{"formula": "the gas-phase addition CrO2Cl2 + NH3 → CrO(NH2)(OH)Cl2", "xc": "ωB97X-D3(BJ)", "remark": "spin-contaminated; hybrids probably favor this open-shell state too much", "Cr-N distance in the product (new bond) [Å]": 1.98, "BO_Mayer(Cr–N) of the new bond in the product": 0.61}